Simulation summary

formula, space group, functional, remark, result, experiment
Na₂HgS₂, P2₁/c, r2SCAN+rVV10, -, V/N 22.9 Å^3/atom, -
BiSb (bismuth antimonide), R3̄m, r²SCAN, -, magnetic moment 0.00 μB/atom, -
Bi₂Br₃Cl₃, P3̄, "G₀W₀@r2SCAN, before the exciton", -, "calculated E_g (G0W0, no excitonic correction) 4.76 eV", -
rock-salt NbC, Fm-3m, isotropic Eliashberg theory in r2SCAN, -, T_c obtained from the isotropic Eliashberg equations with the r²SCAN functional 16.3 K, superconducting temperature 10.1 K (NaCl type)
LiCdInO₃, C2/m, r²SCAN, -, volumetric mass density 6.62 g/cm³; ΔE vs. competing phases 26 meV/atom; cohesive energy 3.95 eV/atom, -
KBaSb, F-43m, r²SCAN, without LO-TO splitting, highest phonon wavenumber at q = 0 (without LO–TO splitting) 118 cm⁻¹, -
Te₂Se, R3m, HSE06+D3, -, ΔE_f 0.08 eV/atom, -
P₄S₃ (phosphorus sesquisulfide), R3m, "r2SCAN+rVV10 with independent particles and HSE06's gap, where absorption reaches 1 per μm", "by direct transitions alone, 0.52 eV above the indirect gap", optical absorption edge taken at α = 1 μm⁻¹ 3.72 eV, -
MgBeN, R3̄m, r2SCAN+rVV10, -, V/N 9.7 Å^3/atom, -
K₄Zn₄BiP₃, Cm, r2SCAN+rVV10, -, magnetic moment 0.00 μB/atom, -
NbSiB, Cmcm, r²SCAN, -, "lowest principal value of ρ_e-ph at 300 K from the r2SCAN functional 7.05 μΩ-cm; ρ_max/ρ_min over crystal directions in r2SCAN 2.01; electron-phonon resistivity at 77 K in the Ziman approximation 0.56 μΩ-cm; temperature coefficient of resistivity (TCR) due to electron-phonon scattering at 300 K, calculated with r2SCAN 0.466 % per K; r2SCAN Drude scattering time τ at 300 K 35.1 fs; r2SCAN plasma frequency 3.82 eV", -
Na₄WO₅, P1̄, r²SCAN, -, magnetic moment 0.00 μB/atom, -